Simulation summary

Q: What does LAK give for strontium manganese antimonide (SrMnSb2) (P4/nmm)?
A: The net moment is 0.0 μB per atom.

Task: estimate the PBEsol+U result for sodium cobalt rhodium fluoride (NaCoRhF6) (P312) (in the unit cell of AgCoRhF6).
Answer: net moment 0.3 μB per atom

Q: What does r2SCAN meta-GGA give for iron indium silicide (Fe6InSi) (R-3m) (in the unit cell of Fe6AlSi)?
A: The net moment is 1.7 μB per atom.

Task: estimate the r2SCAN meta-GGA result for PuPd2Si2 (I4/mmm).
Answer: net moment 0.0 μB per atom

Task: estimate the DFT (PBEsol) result for B2 NiMn (Pm-3m).
Answer: net moment 2.1 μB per atom

Task: estimate the r2SCAN meta-GGA result for cubic perovskite TlNiF3 (Pm-3m) (+2% isotropic strain within the (110) plane).
Answer: net moment 0.0 μB per atom
In experiments on unstrained TlNiF3 (6H, P63/mmc), the saturation moment per atom is 0.084 μB (77 K).

Q: What does WC give for Cu3 Mn1 S2 Se2 (Cmm2)?
A: The net moment is 0.3 μB per atom.

Q: What does r2SCAN meta-GGA give for UAu2Ge2 (I4/mmm) (remark: not the ground state; doubtful: the cells may be in different spin or electronic states, so their differences needn't come from the stated change)?
A: The net moment is 0.6 μB per atom.

Task: estimate the r2SCAN meta-GGA result for As3 P1 Rh4 V4 (Pm) (in the unit cell of Nb4Rh4As3P).
Answer: net moment 0.6 μB per atom

Q: What does MVS give for intermetallic TiTaMn4 (P-3m1) (remark: doubtful)?
A: The net moment is 0.8 μB per atom.

Task: estimate the DFT-LDA result for molybdenum manganese iridium germanide (MoMnIrGe) (F-43m).
Answer: net moment 0.5 μB per atom

Q: What does HSE06 hybrid DFT give for titanium vanadium oxide (Ti3VO8) (Immm) (in the unit cell of HfTi3O8)?
A: The net moment is 0.1 μB per atom.

Task: estimate the DFT-LDA result for intermetallic Zr2FeNi9 (P4/mmm).
Answer: net moment 0.4 μB per atom

Q: What does r2SCAN meta-GGA give for ruthenium titanium tantalum oxide (RuTiTaO6) (P42nm) (-0.5% isotropic strain within the (001) plane)?
A: The net moment is 0.1 μB per atom.

Q: What does LDA+U give for Co1 H4 K2 O10 Te2 (P-1)?
A: The net moment is 0.2 μB per atom.

Q: What does DFT (PBEsol) give for strontium iron platinum oxide (Sr2FePtO6) (R-3)?
A: The net moment is 0.4 μB per atom.

Task: estimate the r2SCAN meta-GGA result for manganese bismuth tantalum oxide (MnBi2Ta2O9) (Cmc21).
Answer: net moment 0.0 μB per atom

Q: What does vdW-DF-C09 give for HfCrCN (P3m1) (remark: not the ground state)?
A: The net moment is 0.3 μB per atom.

Task: estimate the r²SCAN+SOC result for potassium ruthenium oxide (KRuO3) (P21/m).
Answer: net moment 0.2 μB per atom

Task: estimate the DFT (PBEsol) result for intermetallic Fe8Ag (I4/mmm).
Answer: net moment 2.2 μB per atom

Q: What does DFT (PBEsol) give for hafnium chromium nitride (HfCr3N2) (P4mm) (remark: doubtful)?
A: The net moment is 0.4 μB per atom.

Q: What does optB88-vdW give for barium vanadium oxide (Ba2VO4) (I4/mmm)?
A: The net moment is 0.1 μB per atom.

Task: estimate the r2SCAN meta-GGA result for intermetallic FeCu8 (I4/mmm).
Answer: net moment 0.3 μB per atom

Task: estimate the LAK result for nickel iron tantalum oxide (Ni2FeTaO6) (R3).
Answer: net moment 0.5 μB per atom

Task: estimate the mBEEF result for rubidium vanadium bromide (Rb2VBr5) (I4mm) (ε_[001] = -1.6%, uniaxial).
Answer: net moment 0.2 μB per atom

Q: What does DFT (PBEsol) give for intermetallic RuNi2Pt2Pd (P4mm) (remark: doubtful)?
A: The net moment is 0.1 μB per atom.

Task: estimate the r2SCAN meta-GGA result for Ta5Fe4Cu (P4/mmm) (on the lattice of Hf5Fe4Cu).
Answer: net moment 0.4 μB per atom

Q: What does MVS give for molybdenum platinum selenide (MoPt4Se10) (C2/m)?
A: The net moment is 0.1 μB per atom.

Q: What does r²SCAN+rVV10 give for iron gallium oxide (Fe2Ga2O5) (P-3m1) (spins antiparallel between neighbouring (11-20) planes)?
A: The net moment is 0.0 μB per atom.

Q: What does WC+SOC give for cesium molybdenum fluoride (Cs2MoF6) (P-3m1)?
A: The net moment is 0.2 μB per atom.

Q: What does r2SCAN meta-GGA give for intermetallic Mn3Ni5 (R-3m) (P = 2.5 GPa) (remark: doubtful: it relaxed to a cell whose proportions differ from the given one's by over 8%)?
A: The net moment is 1.8 μB per atom.

Task: estimate the DFT (PBEsol) result for La2FeScSe6 (Fm-3m) (remark: doubtful).
Answer: net moment 0.1 μB per atom